r2SCAN predicts that an O atom (of a hydroxyl; neighbours Ga at 1.93 Å (which has 4 O), Zn at 2.00 Å (4 O), Ga at 2.29 Å (5 O); H at 0.968 Å; 0.97 Å from the defect) at interstitial H (charge +1; as a hydroxyl; nearest metals Ga at 2.5 Å, Zn at 2.5 Å, Ga at 2.7 Å, Ga at 3.4 Å and In at 3.4 Å) in a-InGaZnO₄ obtained at a quenching rate of 270 K ps⁻¹ (remark: not checked against measurements; a learned potential made the glass; without the cell's charged background, about 0.2 eV higher per unit of positive charge; with the core hole its sign may differ) has an initial-state O 1s binding-energy shift (relative to its element's mean in the defect-free film) of 1.40 eV and an initial-state O 1s binding-energy shift (relative to the same atom without the defect) of 1.99 eV.